Computed values

formula; symmetry; system; method; remark; result
Sc2SiSe(001) surface; No. 63; slab thickness = 7.4 Å; r²SCAN; doubtful: the average over energy may be far from the value at the Fermi level itself, and can even change the other way; DOS within ~0.2 eV of EF 0.673 states/eV per atom
ScMnGe(100) surface; No. 129; slab thickness = 9.5 Å; HSE03; -; "DOS within ~0.2 eV of EF 0.491 states/eV per atom; spin polarization ratio near the Fermi energy -14.58 %; highest spin moment of any atom 3.771 Bohr magnetons"
Zr3NbPd2; -; (110) film, about 10 Å thick ({110} on the underlying cubic axes), with Pt for the outermost Pd; WC; -; DOS within ~0.2 eV of EF 1.240 states/eV per atom
Zr4TiZn; No. 65; -; r2SCAN+SOC; -; DOS within ~0.2 eV of EF 1.167 states/eV per atom
TiPdNiAu(100) surface; No. 119; slab thickness = 11.5 Å; HSE06; -; DOS within ~0.2 eV of EF 0.396 states/eV per atom
Pt2Ag3; -; (110) film, approximately 9 Å thick, {210} in cubic notation, with gold replacing the outermost silver; rev-vdW-DF2; -; DOS within ~0.2 eV of EF 0.593 states/eV per atom
La3IrPt; No. 12; -; r2SCAN+SOC; -; DOS within ~0.2 eV of EF 0.704 states/eV per atom
InAlTe2; R3m; -; LDA; -; "DOS within ~0.2 eV of EF 0.222 states/eV per atom; average electron speed at the Fermi level 5.698 10⁵ m/s"